Computed values

| Formula | Space group | System | Method | Remark | Result |
|---|---|---|---|---|---|
| iridium(IV) oxide | P42/mnm | brittle cleavage parallel to the (110) crystallographic plane, structure type: rutile, bulk interlayer distance at the cut: 0.74 Å, termination: O on each side | r²SCAN | may be of another magnetic state | cohesive stress at a rigid separation of 0.15 Å 25.7 GPa; cohesive stress at a rigid separation of 0.3 Å 33.9 GPa; cohesive stress at a rigid separation of 0.37 Å 34.5 GPa; cohesive stress at a rigid separation of 0.45 Å 33.7 GPa; cohesive stress at a rigid separation of 0.6 Å 30.1 GPa; cohesive stress at a rigid separation of 0.8 Å 23.7 GPa |
| oxygen interstitial (O_i) in the vicinity of the monolayer WSe2/a-HfO2 interface | - | 0.2 Å into the monolayer WSe2 from interface 1, bonded to 1 Hf + 1 Se at charge 0, bonded to 3 Hf at charge -2, Fermi level at the VBM of monolayer WSe2, against O2 molecules | HISS | one site in one model; the defect moves or rebonds away from this site; not converged with the cell's size; its depth differs with its charge; not checked against measurements | ΔHf (q = -2) -0.81 eV |
| O transport along the Σ11 (113)/[1-10] symmetric tilt grain boundary in face-centred cubic Ir | - | - | r²SCAN | this method missed its lab check | Em of interstitial O along [1-10] 1.46 eV; Em of interstitial O along [33-2] 1.95 eV |
| nickel monoaluminide | Pm-3m | randomly distributed P_Al substitutional defects, 11.8 defects per 100 lattice sites, i.e. 24% of the Al sublattice | GGA-PBEsol | many defects may have changed form on relaxing; not fully relaxed | d_min(P–P) 2.88 Å; smallest separation between any phosphorus atom and its nearest aluminum neighbour 2.43 Å; smallest separation between any phosphorus atom and its nearest nickel neighbour 2.14 Å; d_min(Al–Al) 2.65 Å; smallest separation between any aluminum atom and its nearest nickel neighbour 2.35 Å; d_min(Ni–Ni) 2.47 Å |
| Pt2Al3 | P-3m1 | free-standing 0.44 nm diameter [10-10] nanowire, 7 atoms per repeat, as Al4Pt3, 300 K, current along the wire | RPBE on rescaled r²SCAN geometries | not checked against measurements; partly reconstructed from the ideal cut; gapped, so only thermal carriers conduct and the value is very unsure | ballistic conductance 0.0440 G₀; conductance per unit cross-section in the ballistic limit 0.0217 ×10¹⁵ S/m²; Sharvin conductance per unit area relative to the bulk value 0.0456; conductivity relative to bulk at the same constant relaxation time 0.0200 |
| gaseous AlMe2(AsH3) | - | name: (arsine)dimethylaluminium | G0W0@ωB97X-D3(BJ)//ωB97X-D3(BJ) | not checked against measurements | EB of occupied level 1 (numbered from the HOMO, degenerate levels grouped) 6.3 eV; EB of occupied level 2 (numbered from the HOMO, degenerate levels grouped) 9.5 eV; EB of occupied level 3 (numbered from the HOMO, degenerate levels grouped) 9.8 eV; EB of occupied level 4 (numbered from the HOMO, degenerate levels grouped) 10.5 eV; EB of occupied level 5 (numbered from the HOMO, degenerate levels grouped) 12.9 eV; EB of occupied level 6 (numbered from the HOMO, degenerate levels grouped) 13.2 eV |
| CaTiO3 (perovskite, 8 f.u.) with 1 Mg-for-Ti and 2 Nb-for-Ti substitutions | - | lowest-energy config. found, stress = 0, SG P1, pseudocubic a ≤ b ≤ c | PBEsol on r²SCAN+rVV10 geometries | this method missed its lab check | ε∞,aa 5.66; clamped-ion permittivity along the b axis 5.68; optical dielectric constant along the c axis 5.57 |
| a-ZnSnO3 | - | reaction Sn-O + H2O → Sn-OH + H-O of one molecule with one Sn-O bond, one Sn–O bond (2.02 Å, chosen for a low saddle-point energy), Sn under attack 5-fold coordinated by O, leaving O shared by 1 Zn and 2 Sn at 117° and 141° to the bond | r²SCAN+rVV10 | barely checked against measurements; a learned potential made the glass; other bonds change too; probably about 0.2 eV too low, to judge by coupled cluster on molecules; the search is unsure in glasses with a metal; the energy may include a settling of the glass | transition-state energy relative to the gas-phase molecule and pristine glass 0.29 eV |
| clean NiSi(010) surface (indexed in Pnma with b as the shortest axis) | - | surface Ni atom (bonded to 4 Si, and to N of the adsorbate; 0.3 Å above the adsorbate-free surface's top heavy atom) beside reacted Ta(NMe2)5 (split into C8H24N4Ta (on Ni and Si) and C2H6N (on Ni and Si)), adsorbed at an areal density of 0.44/nm² | r²SCAN ΔSCF on r²SCAN+rVV10 geometries | its lab check passed, but had no case like this; the thin slab distorts; the surface is metastable, as it has a lower form; its calibration, in a metal, may not carry over; other products may be lower | Ni 2p3/2 core-level binding energy relative to EF (calibrated against one experimental peak) 852.82 eV |
| gas-phase protolysis Pt(MeCp)(CH3)3 + (CH3)2NNH2 → Pt(CH3N(CH3)NH)(MeCp)(CH3)2 + CH4 | - | - | transition-state theory with Eckart tunneling on PBE0-D3(BJ)//ωB97X-D3(BJ) | the same calculation in ωB97M-V missed its lab check on rates | log₁₀ of the rate coefficient in cm³ molecule⁻¹ s⁻¹ at 100 °C in the high-pressure limit -41.2; log₁₀ of the rate coefficient in cm³ molecule⁻¹ s⁻¹ at 200 °C in the high-pressure limit -36.2; log₁₀ of the rate coefficient in cm³ molecule⁻¹ s⁻¹ at 300 °C in the high-pressure limit -32.7; log₁₀ of the rate coefficient in cm³ molecule⁻¹ s⁻¹ at 400 °C in the high-pressure limit -30.2 |
| Ga DB (N_3 back-bonds) with added F, Si3N4 on polar Al0.25Ga0.75N, near-interface | - | in the Al0.25Ga0.75N layer, 0.6 Å from its metal-polar (0001) boundary with Si3N4 (interface 1) | HSE | one site in one model; a metastable level; the glass itself may hold the carrier; a lower structure may be missing; the passivant also bonds to other atoms; involves a charge at which the stack's own anions bond to each other; the carrier is trapped on other atoms nearby; this method missed its lab check | Fermi level position above the Al0.25Ga0.75N VBM where the stable charge state changes between +2 and +1 0.61 eV |
| amorphous ternary oxide containing indium and zinc in a mole ratio of 1 to 2 | - | O atom (bonded to 2 In and 2 Zn at 1.97 to 2.22 Å), no defects, quench #4 | LAK on r²SCAN geometries | such values missed their lab check; a learned potential made the glass | electric quadrupole coupling constant C_Q of the O-17 nucleus -1.15 MHz |
| isolated slab with 6 metal-atom layers built from bulk P21/c Hf0.5Zr0.5O2 in the (111) orientation | - | Hf and Zr in alternate planes, bare, doped with 2 N for O and 1 O vacancy per 49 Å² cell, dopants in the second cation layer | r²SCAN+rVV10 | not checked against measurements; includes a lasting rearrangement of the host | mean cation CN of N 4; average length of the bonds formed by nitrogen 2.150 Å; mean net atomic charge of N from Bader analysis -1.69 e; closest N···N contact distance 2.75 Å; min. V_O–N spacing 2.38 Å; bond-vector change averaged over bonds far from the dopants 0.01 Å |
| a Ga dangling bond (backed by three N) near the interface of SiO2 on the polar faces of GaN | - | 0.7 Å into the GaN from interface 1, the Ga face, (0001), of GaN against SiO2, total charge 0, reaction: among the atoms of Ga-H + HF, a step that breaks Ga-O and F-H and forms Ga-F and H-H | HISS | one path at one site in one model; the H2 is bound to the site; an end point may not be fully relaxed; the path dips below its end; not checked against measurements | reaction energy (negative = exothermic) -0.68 eV |
| amorphous ternary oxide containing indium and gallium in a mole ratio of 3 to 1 | - | O atom (neighbours Ga at 1.89 Å (which has 4 O), Ga at 1.97 Å (4 O), In at 2.23 Å (6 O), In at 2.43 Å (5 O); 3.97 Å from the defect) at an O vacancy (charge +2; the missing O was bonded to 2 In and 2 Ga; nearest metals Ga at 2.0 Å, Ga at 2.1 Å, In at 2.6 Å, In at 2.7 Å and In at 3.6 Å) | LAK with a full core hole on r²SCAN geometries | such values missed their lab check; a learned potential made the glass | O K-edge absorption onset shift relative to the same atom without the defect 0.28 eV; shift in the center of gravity of the O K-edge absorption relative to the same atom without the defect -0.22 eV |
| 4H-carborundum | - | pair made of a vanadium dopant on a silicon site and a scandium dopant on a silicon site, kk configuration on Si sites, total magnetic moment 0 μ_B for q = 0 and 1 μ_B for q = -1, metastable configuration for q = 0 | HISS | such values missed their lab check | luminescence band width at 0 K for capture of an electron by the defect with charge 0 0.45 eV; emission linewidth at 0 K for hole capture by the -1 charge state 0.44 eV |
| In solute at the Σ13 (510)/[001] symmetrical tilt grain boundary of fcc Cu | - | solute coverage of one atom per 0.98 nm² | r²SCAN | not checked against measurements | surface binding energy of the solute relative to a substitutional site in bulk Cu, negative for binding, at the most stable site on either fracture surface -1.33 eV |
| single Cl atom inserted into amorphous W64B20N16 | - | over-barrier hopping only, averaged over simulation cells | r²SCAN + harmonic transition-state theory | not checked against measurements; a most stable site has a host atom moved to another place, and a lower one may have been missed; an unconverged hop may be higher; mostly host atoms move at a saddle, so the prefactor is poor; leaves out a cell with no converged saddle; for H in metallic glasses such barriers are mostly above the measured ones; a learned potential made the glass; may be off by several orders of magnitude | decimal logarithm of diffusivity D in m²·s⁻¹ at T = 25 °C -84.8; decimal logarithm of diffusivity D in m²·s⁻¹ at T = 100 °C -69.2; decimal logarithm of diffusivity D in m²·s⁻¹ at T = 400 °C -41.6 |
| a-GeO2 | - | one Ar atom | transition-state theory on r²SCAN+rVV10 | not checked against measurements; a learned potential made the glass; uncertain by an order of magnitude or more; a real film may be far more permeable | log10 P (P in mol m⁻¹ s⁻¹ Pa⁻¹, dilute gas, 25 °C, median of 5 cells) -30.3; log10 P (P in mol m⁻¹ s⁻¹ Pa⁻¹, dilute gas, 200 °C, median of 5 cells) -24.3; log10 P (P in mol m⁻¹ s⁻¹ Pa⁻¹, dilute gas, 400 °C, median of 5 cells) -21.3 |
| Ti3AlC(001)/a-HfO2/Ti3AlC(001) MIM structure | - | O atom (bonded to 1 Ti at 2.04 Å, 2 Hf at 2.12 to 2.20 Å and 1 La at 2.51 Å; bonded to the added La; 2.1 Å into the amorphous HfO2 from the electrode's outer plane) at La on Hf's site (2.7 Å into the amorphous HfO2 from the electrode's outer plane) in a stack | LAK ΔSCF on r²SCAN geometries | atoms' shifts narrowly missed their lab check; one small model of the interface; the stack's own moments are left out | O 1s core-level shift relative to the same atom in the defect-free structure -0.34 eV |
| beta-gallium sesquioxide | C2/m | pair made of a magnesium dopant on a gallium site and a germanium dopant on a gallium site, charge +1, spin 1/2, on the Ga site with 4 O at a mean 1.84 Å and the Ga site with 6 O at a mean 2.00 Å, about C1 symmetry, nucleus: O with 3 Ga at 1.91 to 2.04 Å, 2.34 Å from the atom with the most spin | PBEsol on HSE06 geometries | - | isotropic hyperfine interaction with the oxygen-17 nucleus -41.3 MHz; ¹⁷O anisotropic HFCC A_aniso (A∥ = A_iso + 2A_aniso) -52.7 MHz; ¹⁷O CQ -0.93 MHz; net spin within the atom's Voronoi cell 0.336 electrons |
| Mg and Hf co-doped wurtzite GaN (16.7% and 16.7% of cation sites, respectively) | - | (0001) film, biaxial strain ε = 0%, one Ga32Mg8Hf8N48 quasirandom cell, no domain walls | r²SCAN | the same calculation in r2SCAN+rVV10 missed its lab check | substrate-clamped piezoelectric constant d33,f in the out-of-plane direction 6.11 pm/V |
| amorphous ternary oxide containing indium and gallium in a mole ratio of 1 to 5 | - | O atom (bonded to 2 In and 2 Ga; 3.88 Å from the defect) at interstitial H (charge +1; as a hydroxyl; nearest metals Ga at 2.3 Å, Ga at 2.6 Å, Ga at 2.8 Å, Ga at 2.8 Å and Ga at 2.8 Å) | r²SCAN | such values missed their lab check; a learned potential made the glass | electric quadrupole coupling constant C_Q of the O-17 nucleus 2.63 MHz; asymmetry parameter η of the electric field gradient tensor 0.74 |
| bare (110)-oriented Mo | - | band of the W-C stretch of C bonded to O and W (mixed with the skeletal bend at C bonded to O and W; 2 modes per cell) at the reacting site after the step W(CO)6 → W(CO)5* + CO*, slab model with a cell area of 1.1 nm² | r²SCAN+rVV10 | such values missed their lab check in r2SCAN+rVV10; the product may have lower forms | intensity-weighted mean harmonic frequency 424 cm⁻¹ |